DFT results

We ran HSE12s on a (10-10)-oriented slab of Ca2Pd4InSn (about 8 Å thick, with Sr for the outermost Ca) (remark: doubtful) and found that its density of states N(E) averaged over approximately E_F ± 0.2 eV is 0.412 states/eV per atom. When gamma-CuTi-type TiAg(101) surface (8.1 Å film) is calculated with PBEsol (remark: doubtful), the density of states N(E) averaged over approximately E_F ± 0.2 eV is 0.957 states/eV per atom. We ran PBEsol on TiAu2Al (Fm-3m) and found that its density of states N(E) averaged over approximately E_F ± 0.2 eV is 0.569 states/eV per atom and its average band velocity magnitude at E_F is 4.229 10⁵ m/s. We ran PBEsol on tetragonal Pt8In(100) surface (I4/mmm) (4.2 Å film) and found that its density of states N(E) averaged over approximately E_F ± 0.2 eV is 2.050 states/eV per atom. We ran HSE06 on orthorhombic Ba2IrO3(010) surface (Immm) (4.0 Å film) and found that its density of states N(E) averaged over approximately E_F ± 0.2 eV is 0.471 states/eV per atom. When SrRhSn (P4/nmm) is calculated with PBEsol, the density of states N(E) averaged over approximately E_F ± 0.2 eV is 0.717 states/eV per atom, the Voigt–Reuss–Hill shear modulus is 28.47 GPa, the VRH-averaged elastic modulus E is 72.33 GPa, the single-crystal elastic constant C11 is 100.6 GPa, the single-crystal elastic constant C12 is 37.80 GPa and the single-crystal elastic constant C13 is 34.58 GPa. We ran r2SCAN on orthorhombic Sc2Co2Zn (Immm) and found that its density of states N(E) averaged over approximately E_F ± 0.2 eV is 0.661 states/eV per atom. When hexagonal Sc4InBiN2 (P-6m2) is calculated with HSE06, the density of states N(E) averaged over approximately E_F ± 0.2 eV is 0.411 states/eV per atom. We ran HSE06 on trigonal Ru2Co(0001) surface (P-3m1) (18.9 Å film) and found that its density of states N(E) averaged over approximately E_F ± 0.2 eV is 0.502 states/eV per atom, its spin polarization around the Fermi energy is -12.05 % and its largest local magnetic moment (spin contribution) is 2.240 Bohr magnetons. We ran HSE06 on a (11-20) film of La2Rh (about 8 Å thick) and found that its density of states N(E) averaged over approximately E_F ± 0.2 eV is 0.883 states/eV per atom. When Ti2CrCo (P4/mmm) is calculated with r2SCAN, the density of states N(E) averaged over approximately E_F ± 0.2 eV is 0.859 states/eV per atom and the average band velocity magnitude at E_F is 2.736 10⁵ m/s. We ran r2SCAN on tetragonal SrIr2Si2(100) surface (P4/nmm) (4.1 Å film) (remark: doubtful) and found that its density of states N(E) averaged over approximately E_F ± 0.2 eV is 0.343 states/eV per atom.